[DFT (PBEsol)] 2H-tungsten(IV) selenide, Cl_Se-Cl_Se associate, 2H polytype, at the measured lattice, charge -1, C2v but nearly D3h symmetry: mean distance from Cl to 3 W neighbours (for the other of the defect's two Cl) = 2.521 Å, mean distance from Cl to 3 W neighbours (for one of the defect's two Cl) = 2.520 Å